GGA-PBEsol predicts that the (10-10) surface of CoCuSn2 [P-3m1] (13.8 Å film) has a vacuum work function of 4.28 eV. r2SCAN meta-GGA predicts that a neutral silver monovacancy (next to 8 Ag and 4 Zn) in ordered Mg0.5Zn0.5Ag3 [No. 123] (32-atom cell) has an average nearest-neighbor outward relaxation at the defect site of -0.057 Å and a max. displacement of host atoms of 0.074 Å. r2SCAN meta-GGA predicts that the (001) face of wulfenite (PbMoO4) (9.0 Å film) has an E_vac − E_CBM of 4.35 eV. r2SCAN meta-GGA gives Cu3TaSe3S [No. 160] a static dielectric constant κ of 6.7.